Task: estimate the r²SCAN result for TaPt8Zn2 (space group C2/m).
Answer: mean Bader charge on tantalum atoms 1.88 e, mean Bader charge on platinum atoms -0.41 e and mean Bader charge on zinc atoms 0.70 e

Task: estimate the r²SCAN result for tetragonal AuIrRh2 (space group P4/mmm, tetragonal).
Answer: mean Bader charge on rhodium atoms 0.10 e, mean Bader charge on iridium atoms -0.03 e and mean Bader charge on gold atoms -0.18 e

Q: What does r2SCAN+rVV10 give for tetragonal Hg3BaSb (space group I4mm, tetragonal)?
A: The mean Bader charge on barium atoms is 1.37 e, the mean Bader charge on mercury atoms is -0.27 e and the mean Bader charge on antimony atoms is -0.56 e.

Q: What does r2SCAN+rVV10 give for monoclinic Tl2KBr4 (space group P2/m, monoclinic)?
A: The mean Bader charge on potassium atoms is 0.84 e, the mean Bader charge on thallium atoms is 0.79 e and the mean Bader charge on bromine atoms is -0.60 e.